{"compound": "CsLuSc2Zr2N6", "space_group": "P-3m1, No. 164", "method": "r2SCAN", "calculated density [g/cm3]": 6.66, "energy relative to competing phases [meV per atom]": 27, "cohesive energy [eV per atom]": 6.20}
{"compound": "LuMg2Rh2", "space_group": "I4/mmm, No. 139", "method": "r2SCAN", "calculated density [g/cm3]": 8.16, "energy relative to competing phases [meV per atom]": 6, "cohesive energy [eV per atom]": 4.39, "DOS(E_F) [per eV per atom]": 0.36}